Computed values

formula	symmetry	system	method	remark	result
Hf₃S₂Se₈Ta₂	Cm	two-dimensional crystal, layer number N = 1	r2SCAN+D3(BJ)	-	DOS within ~0.2 eV of EF 0.320 states/eV per atom
LaSi₃Sr(100) slab	Cmcm	thickness t = 9.0 Å	HSE06	doubtful	DOS within ~0.2 eV of EF 0.605 states/eV per atom
PbTe₂	I4/mcm	-	PBEsol	-	DOS within ~0.2 eV of EF 0.187 states/eV per atom
TeTi₃(111) slab	Pm-3m	thickness t = 11.8 Å	r2SCAN	-	DOS within ~0.2 eV of EF 1.015 states/eV per atom
Nb₂PtS₈Sn	Pm	two-dimensional crystal, thickness of 2 layers	HSE06	-	DOS within ~0.2 eV of EF 0.252 states/eV per atom
Hf2ZrIrAu2Al3	Amm2	-	TM	-	DOS within ~0.2 eV of EF 0.540 states/eV per atom
In5Al	Cmmm	(010) surface, 13.2 Å film	HSE06	doubtful	DOS within ~0.2 eV of EF 0.375 states/eV per atom
AgSb₃(11-20) slab	R-3m	thickness t = 12.6 Å	LDA	doubtful: the cell's symmetry or starting geometry may have kept it from a lower structure	DOS within ~0.2 eV of EF 0.589 states/eV per atom
In₃Sc₂(110) slab	P4/m	thickness t = 10.0 Å	v2-sregTM	-	DOS within ~0.2 eV of EF 0.801 states/eV per atom
CaBi	P4/mmm	(110) surface, 7.9 Å film	PBEsol	doubtful	DOS within ~0.2 eV of EF 0.836 states/eV per atom
CrW	-	(001)-oriented film, roughly 13 Å in thickness, a {110} face of the cubic parent, outermost chromium substituted with manganese	PBEsol	-	DOS within ~0.2 eV of EF 0.835 states/eV per atom; degree of spin polarisation around EF -2.73 %
As₂LaMg₂(10-11) slab	P-3m1	thickness t = 10.0 Å	r2SCAN	-	DOS within ~0.2 eV of EF 0.438 states/eV per atom
Mn2Pt6Ni	Fmmm	(001) surface, 11.6 Å film	HSE06	not the ground state	DOS within ~0.2 eV of EF 0.334 states/eV per atom; degree of spin polarisation around EF -5.20 %; highest spin magnetic moment among all atomic sites 4.396 μB
C₄VWZr₂(11-20) slab	R3m	thickness t = 4.7 Å	HSE12s	-	DOS within ~0.2 eV of EF 0.332 states/eV per atom
SrPdAuAs2	-	(100) film, about 9 Å thick (on the ordered crystal's own axes), with Cd for the outermost Au	SCAN+rVV10	-	DOS within ~0.2 eV of EF 0.374 states/eV per atom
AlMo	P4/nmm	-	SOGGA	-	DOS within ~0.2 eV of EF 0.477 states/eV per atom; ⟨vF⟩ 4.232 10⁵ m/s
ZrIn2Ga	I4/mmm	(100) surface, 4.1 Å film	r2SCAN	doubtful	DOS within ~0.2 eV of EF 0.827 states/eV per atom
NbPd₂	-	(110)-oriented film, approximately 9 Å thick, with Hf on the outermost Nb sites	PBEsol	-	DOS within ~0.2 eV of EF 0.611 states/eV per atom
CGa₆Hf₁₀(11-20) slab	P-31m	thickness t = 7.9 Å	HISS	-	DOS within ~0.2 eV of EF 0.538 states/eV per atom
Cu₄Si₂Ti₃(10-10) slab	P-62m	thickness t = 15.7 Å	HSE06	-	DOS within ~0.2 eV of EF 0.352 states/eV per atom
BaGaInPd	R3m	-	PBEsol	-	DOS within ~0.2 eV of EF 0.720 states/eV per atom; ⟨vF⟩ 4.252 10⁵ m/s
BaCa2Sn	Cmcm	(001) surface, 13.5 Å film	rev-vdW-DF2	-	DOS within ~0.2 eV of EF 1.030 states/eV per atom
Bi₄SbY₅	I4/m	-	r2SCAN	-	DOS within ~0.2 eV of EF 0.115 states/eV per atom
InSb₂Zr	Amm2	-	PBEsol	-	DOS within ~0.2 eV of EF 0.333 states/eV per atom; ⟨vF⟩ 6.672 10⁵ m/s; isotropic shear modulus μ (Hill approximation) 40.76 GPa; Young's modulus (Voigt–Reuss–Hill average) 104.7 GPa; VRH Poisson's ratio 0.284; longitudinal acoustic velocity (polycrystalline average) 4.185 km/s